* La2NiSnO6 (P21/c): DFT-PBE a-axis lattice constant 5.655 Å, b-axis lattice constant 5.821 Å, unit-cell parameter c 9.808 Å, density 6.896 g/cc, average nearest-neighbor distance 2.156 Å, angle between the a and c axes of the conventional cell 124.7 °
* tin(II) sulfide(010) surface (Pnma), 4.0 Å film: DFT-r2SCAN (remark: doubtful: it includes the strain energy of another functional's geometry) γ_surf 0.3 J/m2